## TlCu7O4 (C2/m)
DFT (PBEsol) results
⟨d⟩ from the Tl site to its 2 NNs: 2.668 Å